RaGaSiH (space group P6$_3$mc, #186) by DFT-r2SCAN (remark: with a line 98% as strong at 1247 cm⁻¹) -> wavenumber of the most intense infrared absorption band 867 cm^-1
Cs$_2$SrH$_2$F$_2$ (space group I4/mmm, #139) by r2SCAN+rVV10 (remark: with a line 100% as strong at 364 cm⁻¹) -> wavenumber of the most intense infrared absorption band 1210 cm^-1